First-principles data

Within DFT-PBEsol, Li2RaPbSe4 (space group I-42m) is found to have a ΔH_f of -1.02 eV/atom.
RhCo6Pd (space group P-6m2) was studied in AM05 (remark: doubtful: it includes the strain energy of another functional's geometry), where its ΔH_f equals 0.05 eV/atom.
tetragonal FePdNi6 (space group P4/mmm) was studied in PET-OMat-S (machine-learned potential), where its ΔH_f equals -0.03 eV/atom.
Within r2SCAN+rVV10, monoclinic zirconium tritelluride (space group P21/m) (remark: doubtful: it includes the strain energy of another functional's geometry) is found to have a ΔH_f of -0.83 eV/atom.
Within rev-vdW-DF2, trigonal Pb2Bi2S5 (space group P3m1) (P3m1 chemical order, 36% hetero-pairs) is found to have a ΔH_f of -0.53 eV/atom.
Within mBEEF, double perovskite barium iron molybdate (space group Fm-3m) is found to have a ΔH_f of -2.57 eV/atom.
Within DFT-PBEsol, tetragonal Fr2PtF5 (space group P4/mmm) is found to have a ΔH_f of -2.07 eV/atom.
Within BEEF-vdW, tetragonal WAl (space group I41/amd) (remark: doubtful: it includes the strain energy of another functional's geometry) is found to have a ΔH_f of 0.35 eV/atom.
SrLi6F8 (space group R-3) was studied in PET-MAD-S 1.6 (machine-learned potential), where its ΔH_f equals -3.33 eV/atom.
Within DFT-HSE06, Ba2Ru4As3P (space group Amm2) is found to have a ΔH_f of -0.93 eV/atom.
monoclinic C6H2Br4 (space group P21/c) was studied in HSE06+D3(BJ) (remark: doubtful: it includes the strain energy of another functional's geometry), where its ΔH_f equals 0.01 eV/atom.
Within PET-OMat-S (machine-learned potential), trigonal Nb2Ti3S2Se8 (space group P3m1) (remark: doubtful: it includes the strain energy of another functional's geometry) is found to have a ΔH_f of -1.02 eV/atom.